First-principles data

* Na2SrNpF8 (space group I-4m2), 237Np Mössbauer spectrum: DFT-r2SCAN Np isomer shift δ (vs. NpAl<sub>2</sub>) -5 mm/s
* MoNpK<sub>2</sub>O<sub>6</sub> (space group I4/mmm, #139), 237Np Mössbauer spectrum: DFT-r2SCAN Np isomer shift δ (vs. NpAl<sub>2</sub>) -54 mm/s
* NpAcTl<sub>2</sub>Se<sub>4</sub> (space group P2/m, #10), 237Np Mössbauer spectrum: r²SCAN+rVV10 Np isomer shift δ (vs. NpAl<sub>2</sub>) 25 mm/s
* BaSrNp2O6 (space group Cmmm), 237Np Mössbauer spectrum: DFT-r2SCAN Np isomer shift δ (vs. NpAl<sub>2</sub>) -10 mm/s
* Np<sub>2</sub>AcTl<sub>3</sub>Te<sub>6</sub> (space group C2/m, #12), 237Np Mössbauer spectrum: r²SCAN+rVV10 Np isomer shift δ (vs. NpAl<sub>2</sub>) 24 mm/s
* Sn<sub>2</sub>NpF<sub>8</sub> (space group C2/m, #12), 237Np Mössbauer spectrum: r²SCAN+rVV10 Np isomer shift δ (vs. NpAl<sub>2</sub>) -4 mm/s
* NpPtCs<sub>2</sub>O<sub>6</sub> (space group I4/mmm, #139), 237Np Mössbauer spectrum: DFT-r2SCAN Np isomer shift δ (vs. NpAl<sub>2</sub>) -52 mm/s
* NpCu<sub>2</sub>Br<sub>6</sub> (space group P2<sub>1</sub>/c, #14), 237Np Mössbauer spectrum: r²SCAN+rVV10 Np isomer shift δ (vs. NpAl<sub>2</sub>) 2 mm/s
* NpLi<sub>2</sub>Cs<sub>2</sub>S<sub>4</sub> (space group C2/m, #12), 237Np Mössbauer spectrum: r²SCAN+rVV10 Np isomer shift δ (vs. NpAl<sub>2</sub>) -3 mm/s
* NpBr2Cl3 (space group Imm2), 237Np Mössbauer spectrum: r²SCAN+rVV10 Np isomer shift δ (vs. NpAl<sub>2</sub>) -20 mm/s
* PbNp(PO4)2 (space group R-3), 237Np Mössbauer spectrum: DFT-r2SCAN Np isomer shift δ (vs. NpAl<sub>2</sub>) -7 mm/s
* Ba2SrNpS6 (space group P21/c), 237Np Mössbauer spectrum: r²SCAN+rVV10 Np isomer shift δ (vs. NpAl<sub>2</sub>) -37 mm/s
* Rb4Ce3NpTe8 (space group R-3m), 237Np Mössbauer spectrum: r²SCAN+rVV10 Np isomer shift δ (vs. NpAl<sub>2</sub>) 25 mm/s
* NpCa<sub>2</sub>N<sub>3</sub> (space group C2/m, #12), 237Np Mössbauer spectrum: DFT-r2SCAN Np isomer shift δ (vs. NpAl<sub>2</sub>) -31 mm/s
* K2YNpO6 (space group Fm-3m), 237Np Mössbauer spectrum: DFT-r2SCAN Np isomer shift δ (vs. NpAl<sub>2</sub>) -84 mm/s, e²qQ for Np 0.00 mm/s
* Np<sub>3</sub>Tl<sub>4</sub>LiTe<sub>8</sub> (space group R-3m, #166), 237Np Mössbauer spectrum: r²SCAN+rVV10 Np isomer shift δ (vs. NpAl<sub>2</sub>) 13 mm/s